When C3 Nb1 W2 (P-62m) is calculated with DFT-r2SCAN, the volume per atom is 10.8 Å3/atom.